formula & symmetry & case & functional & remark & result \\
\hline
Ti2CN & I41/amd & V_Ti–B complex, B coordinated by 1 N and 2 C & r²SCAN & not checked against measurements & interstitial B–vacancy binding energy without zero-point correction (positive = attractive) 4.31 eV; vacancy trapping energy of interstitial boron with zero-point correction (positive when trapping is favorable) 4.33 eV \\
V2N & P-31m & B trapped at a vacancy of N, the lowest of the inequivalent N sites, B next to 6 V & PBEsol on rescaled r2SCAN geometries & not checked against measurements; the lowest interstitial has a host atom off its site, which may take a high barrier to reach; in the undisturbed crystal it would dissolve less, bind to vacancies more strongly and perhaps move faster & interstitial B–vacancy binding energy without zero-point correction (positive = attractive) 1.92 eV; vacancy trap binding energy for the boron interstitial (attraction positive, r2SCAN ZPVE included) 1.92 eV \\